Computed values

r²SCAN predicts that Co2CuAl3 [P-3m1, no. 164] has a shear modulus of 93 GPa and a Young's modulus of 234 GPa.
r²SCAN predicts that Ta2Fe4AlSi [P4/mmm, no. 123] has a bulk modulus of 177 GPa.
a test of r²SCAN+U's magnetic order (no splitting calculated) predicts that SrV2O4 [I4_1/amd, no. 141] (remark: not an altermagnet) has a mean altermagnetic splitting in HSE06 of 0.000 eV.
r²SCAN predicts that Sr5GeP2 [P63/mmc] has a density of 3.48 g/cm³, an energy above competing phases of 206 meV/atom, a cohesive energy of 3.28 eV/atom and a states at Fermi level of 0.03 per eV per atom.
r²SCAN predicts that the (100) surface of Ca2MnNbO6 [P1] has a surface energy of 1.2 J/m².
r²SCAN gives NiCu6Sn [Pmmn, no. 59] a density of 9.16 g/cm³, an energy above competing phases of 32 meV/atom, a cohesive energy of 3.93 eV/atom and a states at Fermi level of 0.34 per eV per atom.
r²SCAN predicts that Y2Zr2O7 [P1] has a bulk modulus of 152 GPa.
r²SCAN predicts that FeCo4Ga3(103) surface [P4/mmm, no. 123] has a surface energy of 2.0 J/m².
r²SCAN gives La2PtO5 [P2_1/c, no. 14] a formation energy of -2.6 eV per atom.
r²SCAN predicts that LiBa2TcO6 [Fm-3m] has a density of 5.96 g/cm³, an energy above competing phases of -80 meV/atom and a cohesive energy of 5.30 eV/atom.
r²SCAN gives Ca2Ag2SiO5 [P2_1/m, no. 11] a volume of 17 Å³ per atom.
r²SCAN+rVV10 gives Cu2PF [P-1, no. 2] a density of 5.54 g/cm³, an energy above competing phases of 71 meV/atom, a cohesive energy of 4.02 eV/atom and a states at Fermi level of 0.13 per eV per atom.
r²SCAN+U predicts that MnSc2AlO6 [P-6m2, no. 187] has a density of 4.15 g/cm³ and an energy above competing phases of 43 meV/atom.
AFQMC on cohesion (with the RPA's size correction) predicts that Li3CaCuTe3 [R3m, no. 160] has a cohesive energy by AFQMC of 3.28 eV per atom and a share of the cohesive energy that comes from correlation of 34 %.
r²SCAN predicts that ScW2N5 [Cmcm, no. 63] has a net magnetic moment of 0.0 μB per atom.
r²SCAN+U predicts that Al3MoO6 [Ia-3, no. 206] has a shear modulus of 80 GPa and a Young's modulus of 210 GPa.